Simulation summary

CCSD(T)//ωB97X-D3(BJ) gives the gas-phase dissociative electron attachment e⁻ + InMe(iPr) → In(iPr)⁻ + CH3 (remark: not checked against measurements) a 0 K thermochemical threshold energy of 0.84 eV.
ωB97M-V//ωB97X-D3(BJ) predicts that the gas-phase ion-pair formation e⁻ + VCp → V⁺ + Cp⁻ + e⁻ (remark: not checked against measurements; unsure, as CCSD(T) disagrees) has a 0 K thermochemical threshold energy of 8.25 eV.
PBE0-D3(BJ)//ωB97X-D3(BJ) gives the reaction PH2(NH2)(g) + e⁻ → PH(NH2)⁻(g) + H(g) (remark: not checked against measurements) a 0 K thermochemical threshold energy of 2.59 eV.
ωB97M-V//ωB97X-D3(BJ) predicts that the gas-phase dissociative ionization e⁻ + SiMe3(StBu) → SiMe3 + StBu⁺ (rearranged) + 2 e⁻ (remark: not checked against measurements) has a 0 K thermochemical threshold energy of 10.23 eV.